{"compound": "Mn solute at the Ru(0001)∥bcc-Ta(110) CSL interface", "system": "most compressed Ru site substituted, 0.76 nm² of interface per solute atom, supercell of 6:5 surface unit cells, rotated 19.5°, strain on Ta 0.2% and -1.8%", "method": "DFT-r2SCAN", "remark": "not checked against measurements; an idealized interface, with no sites tried inside the Ta", "segregation energy from substitutional solution in bulk ruthenium (negative when the solute is bound) [eV]": -0.03}
{"compound": "(21-31) twin boundary in hcp Ru with Zr solute", "system": "substitutional at the most open Ru site, one solute per 0.93 nm²", "method": "DFT-r2SCAN", "remark": "this method missed its lab check", "segregation energy from substitutional solution in bulk ruthenium (negative when the solute is bound) [eV]": -1.29}
{"compound": "Mo at the coincidence interface of Ru(0001) with TiN(001)", "system": "substituting on the most compressed Ru site, one solute atom per 1.01 nm², matched at 16:11 surface cells, rotated by 4.3°, TiN strained by 3.1% and -0.2%", "method": "DFT-r2SCAN", "remark": "not checked against measurements; an idealized interface, with no sites tried inside the TiN", "segregation energy from substitutional solution in bulk ruthenium (negative when the solute is bound) [eV]": -0.11}
{"compound": "Zr at the coincidence interface of Ru(0001) with Si-terminated 3C-SiC(111)", "system": "substituting for Ru 1.2 Å from the interface plane, one solute atom per 0.76 nm², matched at 4:3 surface cells, rotated by 30°, SiC strained by 1.4% and 1.4%", "method": "DFT-r2SCAN", "remark": "not checked against measurements; an idealized interface, with no sites tried inside the SiC", "segregation energy from substitutional solution in bulk ruthenium (negative when the solute is bound) [eV]": -0.14}